Calculated properties

LAK on r2SCAN geometries gives α-Ga2O3 (R-3c) doped with Ta on 6.25% of the Ga sites (2.6×10²¹ cm⁻³) (periodic array of neutral dopants, at the undoped r2SCAN lattice, no spin-orbit coupling) (remark: not checked against measurements; dopant states pin the Fermi level, so the carrier count is an estimate) an average energy of the next-to-lowest minority-spin Ta d band within the conduction band, from the valence band edge of 7.10 eV, an onset of the second-lowest minority-spin Ta-d level in the conduction band above E_VBM of 6.82 eV, an upper edge of the second-lowest spin-minority Ta d level lying in the CB, above E_VBM of 7.52 eV, a fractional occupancy of the second-lowest Ta d-derived level in the conduction band, minority spin of 0.0 % and a percentage of the second-lowest minority-spin Ta d level in the conduction band localized on Ta of 54 %.